1. quartz (silicon dioxide) (P3₂21), pair made of a substitutional Sn impurity at the Si site and a substitutional Sn impurity at the Si site: r²SCAN binding energy (Sn(Si)⁰ + Sn(Si)⁰ -> (Sn(Si)-Sn(Si))⁰, energy cost of separating the pair) -0.17 eV